DFT results

crystal, symmetry, case, method, remark, result
diamond-cubic germanium, -, "Ir at a substitutional site, net magnetization 0 μB (q = +1), 1 μB (q = 0)", HSE06 hybrid DFT, -, generalised configuration coordinate offset ΔQ between the +1 and 0 charge states 2.72 amu^½ Å; largest shift in atomic position between the relaxed +1 and 0 charge states 0.10 Å
orthorhombic ruthenium silicide (Ru2Si), Pnma, -, r2SCAN + defect scattering theory, not checked against measurements, "residual resistivity per at.% excess Ru in the dilute limit, with Ru_Si antisite defects 43.1 uOhm cm; residual resistivity per at.% excess Si in the dilute limit, with Si_Ru antisites at the 4c Ru site having Si as nearest neighbor at 2.45 Å 52.2 uOhm cm"
β-Si3N4(0001) covered with NH2 (6.0 nm⁻²) and NH (6.0 nm⁻²), -, "band of the Si-N stretch of NH2 bonded to Si (mixed with the bend of CH bonded to two C and Hf; motion of the slab's own bonds; one mode per cell) at the reacting site after the step N-H* + Hf(MeCp)2Me(OMe) → N-Hf(MeCp)2(OMe)* + CH4, lateral cell size 1.5 nm²", DFT (PBEsol), not checked against measurements; the product may have lower forms, IR intensity per cell from the dynamic dipole normal to the surface 1.6 km/mol
bare m-HfO2(-111) surface, -, "etch step Br2(g) → Br (on 1 Hf and 1 O) + Br (on 2 Hf) (Br2 breaking its Br-Br bond), lateral cell area of 1.31 nm²", RPBE//r2SCAN+rVV10, not checked against measurements, ΔE_ads before reaction (negative if bound) 0.03 eV; reaction energy relative to the separated reactants 0.26 eV
hydroxylated m-ZrO2(-111) with 4.5 bridging OH/nm², -, "reaction HfCp2Me2 → Hf(C5H5)2Me* + Me* (HfCp2Me2 = bis(cyclopentadienyl)dimethylhafnium), lateral cell area: 1.33 nm²", HSE06-D3(BJ)//r2SCAN+rVV10, r2SCAN+rVV10 missed its lab check on barriers; a lower path may exist, transition-state energy relative to the separated reactants -0.80 eV
reaction Ti(N(CH3)2)Cp(NH)* → TiCp(NH)* + N(CH3)2* on N/Ti-terminated TiN(100), -, -, optB88-vdW//rev-vdW-DF2, the same calculation in rev-vdW-DF2 missed its lab check, activation energy from the adsorbed reactant 1.77 eV
Ru substituting for Al at the Σ9 (221)[1-10] symmetric tilt grain boundary in CsCl-type RuAl, -, 3.75 solute atoms per nm², LAK + Landauer transport, the same calculation in r2SCAN missed its lab check on pure metals' clean boundaries; may not be converged, solute-induced increase in specific grain boundary resistance 0.65 fΩ m²; specific resistance (resistance × area) 1.55 fΩ m²; average reflection probability R 68.1 %; area-normalized Landauer conductance 0.4392 ×10¹⁵ S/m²
gaseous GeCl2(OiPr), -, name: dichloro(isopropoxo)germanium, ωB97M-V//ωB97X-D3(BJ), -, E(anion//anion) − E(anion//neutral) -1.14 eV
"antipolar orthorhombic Hf0.5Zr0.5O2 (Pbca) with 3.12 cat.% Y, 3.12 cat.% Gd and charge-compensating oxygen vacancies (1.56% of O sites)", -, "zero stress, one Hf15Zr15YGdO63 special quasirandom structure (SQS)", DFT-LDA, not checked against measurements, "pseudocubic lattice parameter, shortest axis 4.985 Å; median of the three pseudocubic lattice parameters 5.044 Å; longest edge of the pseudocubic cell 5.207 Å"
reaction Ru(dmbd)* → Ru* + dmbd* on Ru/Si-terminated CsCl-type RuSi(110), -, "dmbd: 2,3-dimethylbutadiene", RPBE//rev-vdW-DF2, "the barrier may be too low, as DFT didn't follow the whole path; DFT didn't follow the whole path; the saddle is mainly another motion than the bond's breaking", activation energy from the adsorbed reactant 2.24 eV
C15 Al2Sc, Fd-3m, r2SCAN structure, HSE06 + Boltzmann transport with a constant mean free path, not checked against measurements, "orbital contribution to the transverse MR ratio (3-axis avg., B·λ = 100 T·nm) 1.2 %; orbital contribution to the transverse MR ratio (3-axis avg., B·λ = 1000 T·nm) 41 %; longitudinal orbital MR (three-axis average, field × mean free path = 100 T nm) 0.89 %; longitudinal orbital MR (three-axis average, field × mean free path = 1000 T nm) 23 %"
non-crystalline In–Ga–Zn oxide with [In]:[Ga]:[Zn] = 1:4:1, -, "Ga atom (neighbours O at 1.87, 1.88, 1.91 and 1.93 Å; nearest metal In at 2.76 Å; 2.37 Å from the defect) at an O vacancy (charge +1; the missing O was bonded to 1 In, 2 Ga and 1 Zn; nearest metals In at 2.1 Å, Ga at 2.4 Å, Zn at 2.6 Å, Ga at 2.8 Å and Zn at 3.2 Å)", HSE06 on r2SCAN geometries, not checked against measurements; a learned potential made the glass; this method's Ga and In couplings were 30 to 70% too small in two measured radicals; the isotropic part lacks core polarization; this form is never the stable one in HSE06, isotropic hyperfine parameter for ⁶⁹Ga 317 MHz; ⁶⁹Ga principal hyperfine coupling (smallest in magnitude) 292 MHz; gallium-69 principal hyperfine parameter A of intermediate magnitude 297 MHz; ⁶⁹Ga HFC tensor principal value of greatest magnitude 362 MHz
orthorhombic Cu3Al intermetallic, Pmmn, "migration of a lattice Al atom into a neighboring V_Al site, migration vector (-0.5, -0.5, -0.33) in lattice coordinates, length 3.63 Å, a < b setting", r2SCAN + a wind-force scattering model, this method missed its lab check, wind effective charge–resistivity product K for current along the hop direction (negative if the atom is pushed with the electrons) -81 uOhm cm; electron-wind coefficient K = Z*_wind ρ for current along a (negative for a push along the electron flow) -46 uOhm cm; electron-wind coefficient K = Z*_wind ρ for current along b (negative for a push along the electron flow) -99 uOhm cm; wind-force parameter K = Z*w ρ for c-axis current (negative when the electron wind pushes the atom along the electron flow) -96 uOhm cm
cubic TaC (tantalum(IV) carbide), Fm-3m, "vacancy-mediated migration of Ni, substitutional on the Ta site, paired with V_Ta", RPBE on r2SCAN geometries, not checked against measurements; a lower path may be missing; activation energies built on it missed their lab check, "migration energy for three-dimensional diffusion 3.65 eV; highest saddle-point energy for solute jumps, relative to the most stable solute–vacancy pair 0.44 eV"
wurtzite Al0.67Sc0.33N co-doped with 2.08% C and 2.08% O on the anion sublattice, -, "0 GPa, Al32Sc16CN46O quasirandom supercell, single configuration, one polar domain", DFT (PBEsol), the same calculation in r2SCAN+rVV10 missed its lab check, "d33 piezoelectric coefficient 29.1 pm/V; d31 piezoelectric coefficient -10.3 pm/V; d15 piezoelectric coefficient -2.5 pm/V; d33,f (clamped film, along c) 14.63 pm/V"
gaseous RuCpMe(CO)2⁺, -, "doublet, cation of: dicarbonyl(cyclopentadienyl)(methyl)ruthenium", ωB97X-D3(BJ), -, integrated Hirshfeld spin density on the methyl group 0.04; Hirshfeld spin population ρs of each carbonyl 0.08
isolated system of two neutral lanthanum atoms, -, "collision: head-on, energy: CM frame, electronic state: lowest found", scalar-relativistic r2SCAN, not checked against measurements, apsis of the collision at 300 eV 1.021 Å; apsis of the collision at 1000 eV 0.746 Å; apsis of the collision at 3000 eV 0.538 Å
hexagonal Pt2Sn3 intermetallic, P6_3/mmc, r2SCAN-relaxed structure, HSE06 + Boltzmann transport with a constant mean free path, the same calculation in r2SCAN missed its lab check; so anisotropic that a polycrystal's value can lie far from the mean, "low-field Hall coefficient R0 for H ∥ a at T = 295 K 0.224 ×10⁻¹⁰ m³/C; ordinary weak-field Hall coefficient at 295 K with the field along the c axis (negative for electron-like carriers) 1.07 ×10⁻¹⁰ m³/C; 295 K ordinary Hall coeff. (low field, avg. over directions, − for electrons, + for holes) 0.506 ×10⁻¹⁰ m³/C"
"aqueous-phase Si–F bond scission by water, assisted by HF, in a Si(OSiH3)2(OH)–F cluster representing fluorinated SiO2", -, "microsolvated by 3 extra waters, 1 mol/L etchant, associative route", r2SCAN-D4/SMD//B3LYP-D4, this method missed its lab check; the change with temperature is unreliable, log10(k_Eyring/s⁻¹) per bond at 80 °C with 1 mol/L etchant 1.0
Ir_i in amorphous Al2O3, -, "charge state q = +2, electron chemical potential at midgap, average over the cells' most stable sites", r2SCAN meta-GGA, not checked against measurements; a learned potential made the glass; the glass settled further in some cells, insertion energy relative to bulk Ir 4.84 eV; dissolution energy with respect to a free Ir atom -2.27 eV
electron-induced ion-pair dissociation of gaseous YCl3(NH3) into NH3⁺ and YCl3⁻, -, -, PBE0-D3(BJ)//ωB97X-D3(BJ), not checked against measurements, thermodynamic energy threshold E_thr at 0 K 9.93 eV
AlCl overlayer on W(110), -, simulation cell of 1.14 nm² in the surface plane, optB88-vdW//rev-vdW-DF2, "not checked against measurements; at best metastable in rev-vdW-DF2; a forced packing, past saturation", "coverage-averaged adsorption energy at 14.1/nm², per adsorbate, negative when stable -1.78 eV"
α-cristobalite SiO2(101) with 4.9 single silanols per nm², -, "etch step (*O)Si(CH3)3 + HCl(g) → *OH + SiCl(CH3)3(g) (HCl breaking the last Si-O back bond), 1.63 nm² cell", HSE06-D3(BJ)//r2SCAN+rVV10, -, "calculated thin-slab bandgap (before the etch step, surface states included) 6.76 eV; E_HOMO (slab, before reaction, vs. vacuum) -7.98 eV; vacuum-referenced lowest unoccupied eigenvalue of the slab prior to the step -1.21 eV; calculated thin-slab energy gap at the reaction saddle point, taking surface states into account 6.42 eV; calculated HOMO–LUMO gap of the thin slab after the step (including surface states, any gaseous product removed) 7.75 eV; vacuum-aligned highest occupied level of the product slab, free of gaseous products -9.19 eV"
Si(110):H, -, "reaction SiH4(g) + H* → SiH3* + H2(g) (exchange with a surface group; the molecule's Si atom gives one of its own H atoms to the leaving group, and takes the surface's) at a surface Si atom, 1.25 nm² slab cell", ωB97M-V//r2SCAN+rVV10, not checked against measurements, "activation barrier from the adsorbed state 2.49 eV; transition-state energy relative to the separated reactants 2.32 eV; reverse barrier from the adsorbed products 2.35 eV; Ea,overall incl. desorption (largest energy increase from any state to a later one) 2.49 eV"
Zr-doped wurtzite AlN with Zr on 6.25% of cation sites and charge-compensating vacancies on 2.08% of cation sites, -, "(0001) thin film under +3% biaxial strain, one quasirandom Al44Zr3N48 supercell", DFT-LDA, not checked against measurements, a lattice parameter 3.228 Å; unit-cell parameter c 4.790 Å
"one Sc atom on a free-standing h-BN sheet, one layer thick, with a 21.8° grain boundary built from 5-7 dislocation cores with B-B bonds", -, transition-state structure for through-plane migration across the sheet, r2SCAN+rVV10, -, height relative to the layer mid-plane (negative below) 0.11 Å; q_Bader(Sc) 1.64 e; Sc magnetic moment (Hirshfeld) 0.31 μB; total spin magnetic moment 1 μB; nearest-neighbour Sc–N distance 1.94 Å; nearest-neighbour Sc–B distance 2.08 Å
removal of NH from gaseous HN3 to leave N2, -, parent molecule: hydrazoic acid, B2GP-PLYP-D3(BJ)//ωB97X-D3(BJ), not checked against measurements, bond dissociation energy at 0 K 0.68 eV
"TiO2/GeO2 superlattice (rutile phase, (110) stacking)", -, "1 and 3 cation planes in turn, stress-free, space group Pmm2, the ideal rutile cell's axes a ≤ b", DFT-LDA, the same calculation in PBEsol on the r2SCAN+rVV10 structure missed its lab check, electronic dielectric constant along a 4.90; high-frequency dielectric constant along b 4.90; optical permittivity ε∞ along c 5.62
gas-phase dissociative ionization e⁻ + MoCp(OH)2 → MoCp(OH) + OH⁺ + 2 e⁻, -, -, ωB97M-V//ωB97X-D3(BJ), not checked against measurements; a ground state's spin is unsure, thermodynamic energy threshold E_thr at 0 K 16.75 eV
4H-SiC (P63mc) with P on 2.08% of the Si sites (1.0×10²¹ cm⁻³), -, "periodic array of neutral dopants, site beside 4 C (quasi-cubic), at the undoped r2SCAN lattice, site symmetry 3m", r2SCAN meta-GGA, "not checked against measurements; another form is close in energy, and other methods may prefer it", "stress-free strain along c -0.053 %; eigenstrain perpendicular to the c axis -0.068 %; ratio of linear lattice strain to dopant concentration, ε/N -0.63 Å³; calculated strain-induced band-gap shift (dopant lattice strain only) -0.001 eV"
the gas-phase dissociative electron attachment e⁻ + C3F3 → CFCCF + F⁻, -, parent molecule: trifluoropropargyl radical, B2GP-PLYP-D3(BJ)//ωB97X-D3(BJ), not checked against measurements; a ground state's spin is unsure, thermodynamic energy threshold E_thr at 0 K 1.21 eV
one F atom replacing one O atom in amorphous In-Ga-Zn oxide (In:Ga:Zn atomic ratio 10:1:1), -, "Fermi energy at the conduction band edge, ½F2 and ½O2 reference states, O site formerly bound to Ga (1.83 Å), Zn (1.94 Å), In (2.13 Å)", r2SCAN meta-GGA, a learned potential made the glass; not checked against measurements; one site in one model; may include the glass's own relaxation, defect formation energy E^f[X^q] for q = +1 -1.87 eV